DFT results

According to r²SCAN, N5ScTi4 (space group I4/mmm) has a line resistivity at 8 nm linewidth and 300 K (square cross-section, r2SCAN) of 28.8 μΩ·cm. According to r²SCAN, AsLi2Rh3 (space group P-3m1) has a line resistivity at 8 nm linewidth and 300 K (square cross-section, r2SCAN) of 20.0 μΩ·cm. According to r²SCAN, B2InTi2 (space group P-6m2) has a line resistivity at 8 nm linewidth and 300 K (square cross-section, r2SCAN) of 23.6 μΩ·cm. According to r²SCAN, HfGeSi (space group Cmcm) has a line resistivity at 8 nm linewidth and 300 K (square cross-section, r2SCAN) of 34.1 μΩ·cm. According to r²SCAN, Al5Au3Y2 (space group Ibam) has a line resistivity at 8 nm linewidth and 300 K (square cross-section, r2SCAN) of 45.5 μΩ·cm. According to r²SCAN, AsInPd5 (space group P4/mmm) has a line resistivity at 8 nm linewidth and 300 K (square cross-section, r2SCAN) of 39.8 μΩ·cm. At the r²SCAN level, DyNiSi (space group Pnma) shows a line resistivity at 8 nm linewidth and 300 K (square cross-section, r2SCAN) of 40.7 μΩ·cm. At the r²SCAN level, BaIr2As2 (space group I4/mmm) shows a line resistivity at 8 nm linewidth and 300 K (square cross-section, r2SCAN) of 58.1 μΩ·cm. According to r²SCAN, IrRhSc2 (space group Fm-3m) has a line resistivity at 8 nm linewidth and 300 K (square cross-section, r2SCAN) of 28.5 μΩ·cm. At the r²SCAN level, TaWB2 (space group I-4m2) shows a line resistivity at 8 nm linewidth and 300 K (square cross-section, r2SCAN) of 28.2 μΩ·cm. At the r²SCAN level, HgK (space group P-1) shows a line resistivity at 8 nm linewidth and 300 K (square cross-section, r2SCAN) of 86.5 μΩ·cm. At the r²SCAN level, DyIr3Mg2 (space group P-3m1) shows a line resistivity at 8 nm linewidth and 300 K (square cross-section, r2SCAN) of 20.0 μΩ·cm. According to r²SCAN, inverse perovskite InNSc3 has a line resistivity at 8 nm linewidth and 300 K (square cross-section, r2SCAN) of 49.3 μΩ·cm. At the r²SCAN level, HfAu4 (space group I4/m) shows a line resistivity at 8 nm linewidth and 300 K (square cross-section, r2SCAN) of 36.4 μΩ·cm. According to r²SCAN, Cu4Ge4Mg2Pm (space group I4/mmm) has a line resistivity at 8 nm linewidth and 300 K (square cross-section, r2SCAN) of 24.3 μΩ·cm. At the r²SCAN level, Ag8CaNa3 (space group R3m) shows a line resistivity at 8 nm linewidth and 300 K (square cross-section, r2SCAN) of 22.4 μΩ·cm. At the r²SCAN level, Ag4CaNa (space group F-43m) shows a line resistivity at 8 nm linewidth and 300 K (square cross-section, r2SCAN) of 28.9 μΩ·cm. At the r²SCAN level, YCoGe2 (space group Cmcm) shows a line resistivity at 8 nm linewidth and 300 K (square cross-section, r2SCAN) of 22.2 μΩ·cm. At the r²SCAN level, AgDyMgPd (space group F-43m) shows a line resistivity at 8 nm linewidth and 300 K (square cross-section, r2SCAN) of 29.6 μΩ·cm. According to r²SCAN, B6NbScTi (space group R3m) has a line resistivity at 8 nm linewidth and 300 K (square cross-section, r2SCAN) of 41.5 μΩ·cm. At the r²SCAN level, Li2RhAs (space group F-43m) shows a line resistivity at 8 nm linewidth and 300 K (square cross-section, r2SCAN) of 50.4 μΩ·cm. At the r²SCAN level, OSc2 (space group C2/c) shows a line resistivity at 8 nm linewidth and 300 K (square cross-section, r2SCAN) of 56.4 μΩ·cm. At the r²SCAN level, Al4CuZr (space group I4/mmm) shows a line resistivity at 8 nm linewidth and 300 K (square cross-section, r2SCAN) of 25.7 μΩ·cm. At the r²SCAN level, Al7Ti (space group P4/mmm) shows a line resistivity at 8 nm linewidth and 300 K (square cross-section, r2SCAN) of 26.0 μΩ·cm.